| Crystal | System | Functional | Remark | Result |
|---|---|---|---|---|
| isolated system of one neutral lithium atom and one neutral potassium atom | lowest-lying state found, central collision (b = 0), energy in the centre-of-mass frame | scalar-relativistic LDA | not checked against measurements | distance of closest approach (at 1000 eV) 0.2432 Å; distance of closest approach (at 3000 eV) 0.1282 Å |
| dissociative ionization of gas-phase TaOBr by electron impact to give TaO⁺ + Br + 2e⁻ | - | B2GP-PLYP-D3(BJ)//ωB97X-D3(BJ) | not checked against measurements; a ground state's spin is unsure | thermochemical threshold energy at 0 K 11.61 eV |